Crystal & System & Method & Remark & Mean Br-Hf ICOHP for added Br bonded to 1 Hf [eV] & Mean ICOBI per Br–Hf bond, added Br with 1 Hf neighbours \\
\hline
OH-terminated amorphous HfO₂ (6.7 nm⁻² initially) after OH-to-Br exchange of 1.7 nm⁻² & periodic surface cell, 1.20 nm² in area & r2SCAN+rVV10 & a rebuilt layer, which a real surface needn't reach; from a provisional projection; one patch of a glass that a learned potential made & -3.77 & 0.67 \\